Simulation summary

compound  space group  case  functional  remark  result
polar orthorhombic (Pca21) Hf0.5Zr0.5O2 with N on 1.56% of the anion sites and F on 1.56% of the anion sites  -  stress-free, one quasi-random Hf16Zr16O62NF cell, uniform polarization reversal with the polar and spacer layers swapping roles  DFT (PBEsol)  not checked against measurements; another path to the same state is lower  ferroelectric switching barrier 106.3 meV per formula unit
CHOH adsorbed on CO-precovered Mo(321) with 9.0 CO per nm²  -  A = 1.11 nm²  rev-vdW-DF2  this method missed its lab check on clean surfaces; the layer rearranges into a higher form than its reference, and a lower one may exist; the layer has a lower arrangement that the search missed; the search may have missed a lower arrangement of the layer  formation energy relative to CH4(g), H2O(g) and H2(g) 1.29 eV; weakening of adsorption relative to the clean surface (positive if weaker) 0.38 eV
H-covered Ge(100)-(2×1) at 1 ML (one H per dimer atom)  -  reaction Ge-H* + GaMe3 → Ge-Me* + GaHMe2 (ligand's swap with surface hydrogen), surface supercell of 1.28 nm²  r2SCAN+rVV10  not checked against measurements  activation energy from the adsorbed state 1.16 eV; relative energy of the transition state (zero = separated reactants) 0.63 eV; reverse barrier from the adsorbed products 1.12 eV; energetic span δE, max(Ej − Ei) with state j after state i, desorption included 1.16 eV
α-cristobalite SiO2(101) (4.9 single Si–OH per nm²) modified with HCl at 1.2 nm⁻²  -  recoil ejection of H2O from the surface, recoil group: whole H2O, direction: outward normal, surface attachment: 1 O-Si bond, depth of group's O below highest atom: 1.40 Å, cell: 1.63 nm², temperature: 0 K  DFT (r2SCAN)  -  r(O–Si) of the bond to the substrate prior to the kick 1.65 Å; mean internal O-H bond length of the group before the kick 1.12 Å; pre-recoil total Bader charge of the fragment -0.14 e; q_Bader of the kicked O (before the kick) -1.48 e; mean Bader charge ⟨q_Si⟩ of its bonding partners before the recoil 3.23 e
monoclinic hafnium oxide  -  Ca_Hf-N_O, charge state +3, 3-fold coordinated O site, C1 symmetry  PBEsol at r2SCAN's lattice  the structure may be metastable in r2SCAN  mean N–O distance over 2 neighbors of the defect N atom in a 96-site cell with one k-point 1.402 Å
bare rutile GeO2(110)  -  etch step CH2F2(g) → CH2F (on 1 O) + F (on 1 Ge) (CH2F2 breaking its C-F bond), 1.07 nm² cell  r2SCAN+rVV10  sensitive to the slab's thickness; charges from the smooth valence density  total QTAIM charge of the gas-derived atoms at the transition state 0.01 e; sum of the Bader charges of the atoms from the gas phase (products adsorbed) -0.10 e
individual Sb adatom at the Ti(0001) B-step with triangular microfacets  -  -  transition-state theory on r2SCAN+rVV10 with PBEsol's prefactor  this method missed its lab check on barriers; the prefactor is assumed, and may be tenfold off; only a scale, as the barrier is under 3 kT  per-path rate constant for interlayer exchange down the step at 400 °C 1e+11 s⁻¹
zircon-type hafnium silicate  -  F_O-Ti_Hf, minimum-energy configuration at every charge state  hybrid DFT (HSE06)  the supercell may bias an open shell's anisotropy; not checked against measurements  slope of defect formation energy vs. (001) biaxial tensile strain, charge state -1, Fermi level at VBM -126 meV/%; strain derivative of the defect formation energy for uniaxial stress along [100] (tensile strain positive), charge state -1, EF at the VBM, minimum over defect orientations -94 meV/%; upper limit over orientations of the formation energy vs. tensile strain slope, uniaxial stress along [100], charge -1, Fermi energy at the valence band edge -25 meV/%
lateral Cu transport along the coincidence interface of the (111) face of Rh with the Si-terminated (111) face of 3C-SiC  -  near-coincidence 4:3 cell, rotated through 30°, SiC layer under 0.7% and 0.7% in-plane strain  RPBE  the same calculation in r2SCAN missed its lab check; an idealized interface  substitutional copper energy relative to the most stable copper state there 0.00 eV; substitutional copper–rhodium vacancy pair energy relative to the most stable copper state there 1.44 eV
Si-H bond of Si(OSiH3)2(SiH3)-H, a model cluster for native silicon oxide, oxidized by aqueous H2O2 with added NH3  -  extra explicit H2O: 3, etchant: 1 M and preassociated, oxidation: multistep  r2SCAN-D4/SMD//B3LYP-D4  this method missed its lab check  activation free energy at 25 °C (largest rise from the reactants or any earlier minimum) 31.8 kJ/mol; log₁₀(k_TST/s⁻¹) per bond (25 °C, [preassociated etchant] = 1 M) 7.2
low-density a-InGaZnO4 model with ρ = 5.53 g·cm⁻³  -  O atom (bonded to 1 In, 1 Ga and 1 Zn; 3.36 Å from the defect) at an O vacancy with one H 4.3 Å away (charge +1; as H on metal; the missing O was bonded to 3 Ga and 1 Zn; the metals nearest to the vacant site are Ga at 2.1 Å, Zn at 2.2 Å, Ga at 2.4 Å, Ga at 2.5 Å and Ga at 3.1 Å)  HSE06 on r2SCAN geometries  such values missed their lab check; a learned potential made the glass; the structure isn't a minimum in HSE06  ¹⁷O quadrupole coupling constant (C_Q) 4.25 MHz
gaseous MoCl5(SMe2)  -  name: pentachloro(dimethyl sulfide)molybdenum  binary-encounter-Bethe (BEB) theory on G0W0 levels//ωB97X-D3(BJ)  not checked against measurements  peak electron-impact total ionization cross section (TICS) 33.1 Å²; energy of the electron-impact ionisation cross-section maximum 68 eV
c-silicon  -  Ti_i defect, charge 0, spin 1, about C3v symmetry, nucleus: Si with 4 Si at 2.36 Å, 5.96 Å from the atom with the most spin, mean of 3 alike  DD-PBE0 on HSE06 geometries  the ground state is unsure  N↑ − N↓ in the atom's Voronoi cell 0.001 electrons
bixbyite indium oxide  -  Al_In-Mg_In, charge 0, spin 1/2, on the In site with 6 O at a mean 2.18 Å and the In site with 6 O at a mean 2.19 Å, about C1 symmetry, nucleus: In with 6 O at 2.13 to 2.35 Å, 2.35 Å from the atom with the most spin  DD-PBE0 on HSE06 geometries  a lower, rearranged state exists; the isotropic part lacks core polarization  A_iso(¹¹⁵In) -36.7 MHz; axial component of the ¹¹⁵In hyperfine tensor, (A∥ − a_iso)/2 -1.96 MHz
cubic ordered Ga0.875Al0.125As  #216  S_As defect, site 16e of an ordered alloy, neighbours 1×Al and 3×Ga, ⟨d⟩ = 2.45 Å  DD-RSH-CAM  this method missed its lab check  maximum stable charge state 1 e; lowest stable defect charge state 0.00 e
gaseous SeOCl2  -  name: dichlorooxoselenium  G0W0@ωB97X-D3(BJ)//ωB97X-D3(BJ)  -  EB of occupied level 1 (numbered from the HOMO, degenerate levels grouped) 11.2 eV; EB of occupied level 2 (numbered from the HOMO, degenerate levels grouped) 11.8 eV; EB of occupied level 3 (numbered from the HOMO, degenerate levels grouped) 12.1 eV; EB of occupied level 4 (numbered from the HOMO, degenerate levels grouped) 12.3 eV; EB of occupied level 5 (numbered from the HOMO, degenerate levels grouped) 12.7 eV; EB of occupied level 6 (numbered from the HOMO, degenerate levels grouped) 13.1 eV